Calculated properties

Within r²SCAN, Co25Pb2 [I4/mmm, #139] (middle pair) is found to have a d_min(Pb–Pb) of 3.631 Å.
A neutral N interstitial in PdBiSe [P3m1] (27-atom cell, from the pure elements) was studied in GGA-PBEsol, where its formation enthalpy equals 1.6 eV.
Sn_Au in purple plague (AuAl2) [Fm-3m, #225] (site fraction 1/16) was studied in PET-OMat-S (machine-learned potential), where its energy of substitution equals 1.8 eV.
V_Ni^0 (site 2 of 4) in RhCo2Ni9 [P4/mmm, #123] (48-atom cell, chemical potentials of the pure elements) was studied in r2SCAN+rVV10 (remark: doubtful: it includes the strain energy of another functional's geometry), where its formation enthalpy equals 1.9 eV.
Within HSE, the ordered Mg0.4Cd0.6S0.2Te0.8(11-20) surface [R3m, #160] (8.9 Å thick) is found to have a ⟨d_NN⟩ of 2.674 Å, a film thickness (nucleus to nucleus) of 7.522 Å and a closest atom–atom distance of 2.406 Å.
Within r2SCANh, M'-gadolinium tantalate is found to have a theoretical widest band gap in the vicinity of the Fermi level of 5.426 eV, a theoretical electronic gap between occupied and empty levels of 5.426 eV and a largest atomic spin magnetic moment of 6.941 μB.
the Sr2CdPAs(100) surface [Cmc2_1, #36] (8.7 Å thick) was studied in GGA-PBEsol, where its conduction band minimum below the vacuum level equals 3.2 eV.
ZrV3C4 [R-3m] was studied in GGA-PBEsol, where its formation energy from the elements equals -0.5 eV per atom.